1. gaseous Mo(PhEt)(CO)2, name: dicarbonyl(ethylbenzene)molybdenum: G0W0@ωB97X-D3(BJ)//ωB97X-D3(BJ) (remark: not checked against measurements) ionization energy of occupied level 19, counted from the highest, degenerate levels grouped 21.0 eV, ionization energy of occupied level 20, counted from the highest, degenerate levels grouped 23.8 eV, ionization energy of occupied level 21, counted from the highest, degenerate levels grouped 25.2 eV, ionization energy of occupied level 22, counted from the highest, degenerate levels grouped 26.9 eV, ionization energy of occupied level 23, counted from the highest, degenerate levels grouped 33.1 eV